Crystal & Functional & Remark & Result \\
\hline
dissociation of adsorbed cyclo[C(CH$_{2}$CH$_{3}$)(SiH$_{2}$)CHCHCHCH] into cyclo[C(CH$_{2}$CH$_{3}$)(SiH)CHCHCHCH]* and H* on Ni/Si-terminated NiSi(111) & rev-vdW-DF2 & the surface itself rearranges; a lower path, on which other bonds change too, may exist; the barrier may be too low, as DFT didn't follow the whole path & Si-H distance in the transition state (breaking bond) 2.06 Å; magnitude of the transition state's imaginary frequency (rigid slab) 505 cm-1; net Bader charge on the adsorbate in the transition state -1.80 e; zero-point correction to the forward barrier -0.08 eV \\
H loss from SiHOH* to give SiOH* and H* on the Si-terminated (10$\bar{1}$1) facet of hexagonal-phase MoSi$_{2}$ & rev-vdW-DF2 & the saddle has no imaginary mode on a rigid slab & Si-H distance in the transition state (breaking bond) 1.95 Å; net Bader charge on the adsorbate in the transition state -0.13 e; zero-point correction to the forward barrier -0.08 eV \\
Si$_{3}$H$_{8}$* + Br* -> SiH$_{3}$SiH$_{2}$SiH$_{2}$* + HBr* step on the Si-terminated C54-TiSi$_{2}$(111) slab & rev-vdW-DF2 & - & Si-H distance in the transition state (breaking bond) 1.83 Å; H-Br distance in the transition state (forming bond) 1.72 Å; magnitude of the transition state's imaginary frequency (rigid slab) 564 cm-1; net Bader charge on the adsorbate in the transition state -0.56 e; zero-point correction to the forward barrier -0.07 eV \\
surface reaction SiH$_{2}$F* → SiHF* + H* on the Si-terminated MnP-type RhSi(011) surface (axes b < a < c) & rev-vdW-DF2 & the saddle is mainly another motion than the bond's breaking & Si-H distance in the transition state (breaking bond) 1.70 Å; magnitude of the transition state's imaginary frequency (rigid slab) 107 cm-1; net Bader charge on the adsorbate in the transition state 0.01 e; zero-point correction to the forward barrier -0.05 eV \\